DFT results

Ca2PdAl3 (R-3m) by LDA -> electronic density of states near the Fermi level (within about 0.2 eV) 0.485 states/eV per atom
monoclinic Cd4SSe2Te (P2/m, No. 10) by HSE06 -> enthalpy of formation -0.53 eV atom⁻¹
L12 Pt3Ag (Pm-3m), +0.8% uniaxial strain along [001] by WC -> calculated electronic band gap 0.00 eV
tetragonal Al5PAs4 (I-4, No. 82) by GW (G0W0 from HSE06) -> calculated electronic band gap 2.29 eV
tetragonal NbCu3 (P4/mmm, No. 123) by N12-SX -> calculated electronic band gap 0.00 eV
trigonal YTi2N3 (P-3m1, No. 164), at the lattice parameters of YZr2N3 by HSE06 -> electronic density of states near the Fermi level (within about 0.2 eV) 0.312 states/eV per atom
trigonal ScAl3N4 (P3m1, No. 156), (0001)-plane biaxial strain: +0.5% by vdW-DF2 -> calculated minimum vertical band gap 2.979 eV
monoclinic Cd4As5P3 (P2, No. 3) by PBEsol -> mean atomic volume 23.5 Å³ per atom
monoclinic SrIn4Bi2 (C2/m, No. 12) by HSEsol+SOC -> mean atomic volume 28.5 Å³ per atom
monoclinic Ge2BiSbTe5 (Cm, No. 8) by LAK (remark: doubtful: it includes the strain energy of another functional's geometry) -> enthalpy of formation 0.03 eV atom⁻¹
tetragonal MnCd3Se4 (P-42m, No. 111) by HISS -> electron band mass 0.16 mₑ
monoclinic TlHfS2Cl (P2_1/m, No. 11) by PET-OMAD-S (machine-learned potential) -> compression modulus 29 GPa